Calculated properties

KTlI<sub>2</sub> in R-3m, at 8 GPa
functional: HSE06
theoretical E<sub>g</sub>: 3.11 eV

LaRhSiP in P4/nmm
functional: LDA
theoretical E<sub>g</sub>: 0.00 eV